Calculated properties

crystal  space group  theory  shortest Os–O distance [angstrom]  shortest Ca–O distance [angstrom]  shortest Tl–O distance [angstrom]
Tl3Ca2OsO6  C2/m  r²SCAN  1.98  2.34  2.72